HSE06@PBE predicts that half-Heusler LiZnAs [F-43m] (at 12 GPa) has a computed smallest direct gap of 2.422 eV. Experiment gives LiZnAs (F-43m) at ambient pressure a band gap of 1.5 eV (direct).

GGA-PBE gives trigonal GaAlN2 [P3m1, no. 156] a computed smallest direct gap of 2.880 eV.

revPBE+D3(BJ) predicts that wurtzite ZnS [P63mc] (+3% biaxial strain in the (0001) plane, other dimensions held) has a computed smallest direct gap of 2.299 eV. In experiments on unstrained ZnS (2H, P63mc), the band gap is 3.91 eV (2 K, gap at Gamma).

HSE06@PBE gives ZnSe (-1.5% biaxial strain parallel to (001)) a computed smallest direct gap of 2.382 eV. Experimentally, unstrained ZnSe (zincblende, F-43m) has a band gap of 2.67 eV.

PBE0@PBE predicts that cubic BeTe [F-43m, no. 216] (external pressure of 4 GPa) has a computed smallest direct gap of 5.055 eV. In experiments on BeTe (F-43m) at ambient pressure, the smallest direct gap is 4.1 eV (298 K).

r2SCAN+D3(BJ) predicts that trigonal GeSSe [P3m1, no. 156] (uniaxial [0001] strain of -1.5%, laterally clamped) has a computed smallest direct gap of 1.053 eV.

HSE06@PBE gives B2NP [P3m1] a computed smallest direct gap of 1.827 eV.

HSE06@PBE predicts that NaCl-type SrS (+4.5% biaxial strain parallel to (111)) has a computed smallest direct gap of 3.909 eV. Experimentally, unstrained SrS (NaCl structure, Fm-3m) has a smallest direct gap of 4.83 eV (2 K, at X).

B3LYP gives rutile MgF2 a computed smallest direct gap of 9.585 eV. When MgF2 (P42/mnm) is measured, the band gap is 12.2 eV.

DFT-LDA predicts that calcite (CaCO3) has a computed smallest direct gap of 5.058 eV.

GW (G0W0@PBE) gives cristobalite-like GeSe2 [I-42d, no. 122] a computed smallest direct gap of 2.680 eV. Experimentally, GeSe2 (P21/c) has a band gap of 2.5 eV (crystalline).

PBE0 gives trigonal GaAl2P2As [P3m1, no. 156] a computed smallest direct gap of 3.108 eV.